Calculated properties

We ran DFT (LDA) on FeAl2F9 in P-3m1 and found that its largest spin moment on one atom is 4.312 μB.